Calculated properties

At the GGA-PBEsol level, Sb at the Si position in Ba2SiS4 (Ama2, orthorhombic) (1 out of 4) shows a substitution energy E_sub of 2.62 eV.
At the r²SCAN level, Pb at the Ta position in TaNb2VN4 (Pmm2, orthorhombic) (1 out of 4) shows a substitution energy E_sub of 7.90 eV.
According to LDA, Cu at the Fe position in V2MoFe (P4/mmm, tetragonal) (1 out of 8) (remark: doubtful: it includes the strain energy of another functional's geometry) has a substitution energy E_sub of 0.95 eV.
According to MACE-MPA-0 (machine-learned potential), Sn at the Ti position in TiPdTe4 (P-3m1, trigonal) (1 out of 4) (remark: doubtful: it includes the strain energy of another functional's geometry) has a substitution energy E_sub of 1.50 eV.
According to r²SCAN, Ta at the Ti position in Ti2ZnSn (I4/mmm, tetragonal) (1 out of 18) has a substitution energy E_sub of 0.67 eV.
According to PET-OMat-S (machine-learned potential), Li at the Zn position (site 2 of 3) in Sr2Zn4InAl3 (C222, orthorhombic) (1 out of 12) has a substitution energy E_sub of 0.34 eV.
At the BEEF-vdW level, Tl at the Ga position (4-fold site) in Sr2Rh4ZnGa3 (C222, orthorhombic) (1 out of 9) shows a substitution energy E_sub of 1.21 eV.
According to WC, La at the Ba position in Ba2Pt4Ga3Sb (C222, orthorhombic) (1 out of 6) (remark: doubtful: it includes the strain energy of another functional's geometry) has a substitution energy E_sub of -0.52 eV.
At the GGA-PBEsol level, Ge at the Pd position in Pd2B (Pnnm, orthorhombic) (1 out of 16) shows a substitution energy E_sub of 2.06 eV.
At the HSE level, Hf substituting for Zr in Zr2S (P63/mmc) (1 in 16) shows a substitution energy E_sub of 0.10 eV.
At the r²SCAN+SOC level, Bi substituting for Sb in CdSbP (C2) (1 in 8) (remark: doubtful: it includes the strain energy of another functional's geometry) shows a substitution energy E_sub of 0.32 eV.
At the r²SCAN+SOC level, Ga at the Sn position in La4SnSb2 (I-42d, tetragonal) (1 out of 4) (remark: doubtful: it includes the strain energy of another functional's geometry) shows a substitution energy E_sub of 0.81 eV.